First-principles data

compound, space group, case, theory, remark, result
amorphous InGaZnO4 quenched at 3 K/ps, -, "O atom (bonded to 3 In and 1 Zn; 3.45 Å from the defect) at interstitial H (charge +1; as a hydroxyl; nearest metals Zn at 2.4 Å, Zn at 2.5 Å, In at 2.6 Å, Ga at 2.9 Å and In at 3.0 Å)", r2SCAN, "not checked against measurements; a learned potential made the glass; includes a lasting rearrangement of the glass; without the cell's charged background, about 0.2 eV higher per unit of positive charge; with the core hole its sign may differ", "O 1s XPS binding energy shift (initial-state approximation) referenced to the mean of all O sites in the defect-free film -0.10 eV; O 1s binding energy shift without final-state effects, relative to the same atom in the absence of the defect 0.13 eV"
amorphous Si3N4 with 4.3 NH2 and 4.3 NH per 100 Å² of surface, -, "reaction MoOF4 → MoOF3* + F*, 10 Pa gas pressure, 1.16 nm² cell", transition-state theory on optB88-vdW//r2SCAN+rVV10, r2SCAN+rVV10 missed its lab check on sticking probabilities; an electron probably moves on adsorption; its edge-sharing tetrahedra may be unusually reactive; one patch of a glass that a learned potential made; the slab has a lower form; with estimated vibrations, "log10 of the first-order rate constant for reaction of the adsorbed species, in s⁻¹, at 250 °C 2.2"
"Hf0.5Zr0.5O2:Cd (Pca2₁, 3.12% cation-site substitution, 1.56% of O sites vacant for charge balance)", -, "zero stress, single Zr16Hf15CdO63 SQS, single domain, axis 1 ∥ long axis, axis 3 ∥ P (fluorite reference)", r2SCAN, not checked against measurements, "33 component of the piezoelectric strain tensor d -1.3 pm/V; 31 component of the piezoelectric strain tensor d -3.1 pm/V; 32 component of the piezoelectric strain tensor d -2.6 pm/V; 15 component of the piezoelectric strain tensor d -2.9 pm/V; 24 component of the piezoelectric strain tensor d 7.6 pm/V; effective piezoelectric coefficient d33,f of a clamped film along c -3.07 pm/V"
H loss from adsorbed HCOOH to give HCOO* and H* on Mo(110) after preadsorption of 2.3 C5H5 per nm², -, 1.75 nm² surface supercell, harmonic transition-state theory on optB88-vdW//rev-vdW-DF2, the same calculation in rev-vdW-DF2 missed its lab check on clean surfaces' barriers; any barrier to entering the layer is left out, log10 of the unblocked reaction probability per gas-surface encounter at 300 °C (no blocking by the layer) 0.0
alpha-Al2O3, R-3c, "Zr on Al's site, charge -1, spin 1, about C3 symmetry, nucleus: Zr with 6 O at 2.12 to 2.23 Å, part of the defect and with the most spin", HSE06, "hardly checked against measurements for such a metal; the orbital term is left out, and may be large; the isotropic part lacks core polarization", ⁹¹Zr anisotropic hyperfine coupling constant b (A∥ = a + 2b) 8.92 MHz
O-vacancy defect in an a-In-Ga-O film composition of In:Ga = 1:2 (atomic), -, 180-atom model no. 8, r2SCAN, a learned potential made the glass; not checked against measurements; the RPA puts such levels lower in energy; corrected for the glass's own relaxation, "E_CBM − ε(+2/0), each charge state in its own ground-state site -0.43 eV"
amorphous HfO2 surface bearing 6.7 OH groups per nm², -, "(2,4-dimethylpentadienyl)(ethylcyclopentadienyl)ruthenium adsorbed, 1.19 nm² surface unit cell", transition-state theory on optB88-vdW//r2SCAN+rVV10, not checked against measurements; one patch of a glass that a learned potential made, Arrhenius E_des for intact molecular desorption at 250 °C 1.37 eV; log10 of the molecular desorption rate constant in s⁻¹ at 150 °C 1.7; log10 of the molecular desorption rate constant in s⁻¹ at 250 °C 4.8; log10 of the molecular desorption rate constant in s⁻¹ at 350 °C 6.9; log10 of the molecular desorption rate constant in s⁻¹ at 450 °C 8.4
Al2O3 on In-terminated InAs(001), -, model's 18 Al atoms bonded to five O in the amorphous Al2O3 in a stack, PBEsol on HSE06 geometries, atoms' shifts narrowly missed their lab check; one small model of the interface; the frozen core made Al's shifts 12% off in test molecules, "site-averaged Al 2p XPS binding energy shift from the mean peak position inside the amorphous Al2O3 (initial-state approximation) -0.02 eV; min. initial-state Al 2p CLS (vs. a-Al2O3 interior average) -0.70 eV; maximum initial-state Al 2p XPS chemical shift, measured from the mean peak position inside the amorphous Al2O3 0.75 eV"